Calculated properties

Task: estimate the DFT (PBE) result for Hf1 O8 Si1 Ti2 (C2/m) (under biaxial strain of -2% in the (001) plane).
Answer: hole eff. mass (directional harmonic avg.) 3.871 m₀, elastic strain energy 9.775 meV atom⁻¹ and mean biaxial stress (tension positive) -7.302 GPa

Task: estimate the PBE+D3(BJ) result for CdSnMgO3 (P4mm).
Answer: hole eff. mass (directional harmonic avg.) 0.674 m₀

Q: What does r2SCAN meta-GGA give for Mo2 S3 Se1 (P3m1) (sheared by +3.6% between the [11-20] and [0001] axes)?
A: The hole eff. mass (directional harmonic avg.) is 0.732 m₀.

Task: estimate the r2SCAN+D3(BJ) result for Bi1 Br4 Li1 (C2/m) (remark: doubtful).
Answer: hole eff. mass (directional harmonic avg.) 1.127 m₀

Q: What does DFT (PBEsol) give for Al1 Ga1 O6 Sc2 (P-6m2) (under biaxial strain of -2.4% in the (0001) plane)?
A: The hole eff. mass (directional harmonic avg.) is 1.245 m₀, the elastic strain energy is 14.48 meV atom⁻¹ and the mean biaxial stress (tension positive) is -9.200 GPa.

Q: What does GLLB-SC give for Cl4 Ti1 (P2/c) (remark: doubtful)?
A: The hole eff. mass (directional harmonic avg.) is 1.455 m₀.

Task: estimate the DFT (PBE) result for Ag1 Se1 (Pnma).
Answer: hole eff. mass (directional harmonic avg.) 1.427 m₀

In the lab, unstrained TiO2 (anatase, I41/amd) shows a hole mass of 0.8 m_e (298 K).
Q: What does mBJ give for anatase TiO2 (I41/amd) (under biaxial strain of +1.5% in the (100) plane)?
A: The hole eff. mass (directional harmonic avg.) is 1.991 m₀.